Compound, Space group, Case, Theory, Result
Ta6NbMo5, "Immm, no. 71", -, MACE-MPA-0 (machine-learned potential), polycrystalline shear modulus in the Voigt-Reuss-Hill approximation 63.83 GPa; Young's modulus (Voigt–Reuss–Hill average) 176.5 GPa; Voigt-Reuss-Hill Poisson ratio ν_VRH 0.382; longitudinal wave speed c_L in a polycrystal 4.996 km s⁻¹; aggregate shear-wave velocity V_S 2.181 km s⁻¹; Debye temperature from elastic wave velocities 284.6 K
MgAl2O4 spinel, -, "(110) biaxial strain, ε = -1%", r2SCAN meta-GGA, computed E_gap 6.29 eV